{"formula": "zinc-blende GaAs", "case": "N-for-As substitution (N_As), charge 0, atom: As with 4 Ga at 2.45 to 2.50 Å, 3.9 Å from the defect", "xc": "PBEsol ΔSCF on r2SCAN geometries", "remark": "such values missed their lab check; one k-point can split like atoms by about 0.3 eV", "As 3d BE shift vs. pristine crystal [eV]": -0.02}